Calculated properties

compound	symmetry	case	functional	result	measured
NaBi	P4/mmm	neutral Bi interstitial, 32-atom cell	r2SCAN	near-Fermi-level density of states (DOS, window half-width ≈ 0.4 eV) 0.338 states/eV per atom	-
alpha-titanium monoxide	-	(100) face, thickness t = 5.3 Å	PBEsol	E_vac − EF 2.8 eV	TiO (phase not stated): work function = 4.7 eV (photoemission spectroscopy)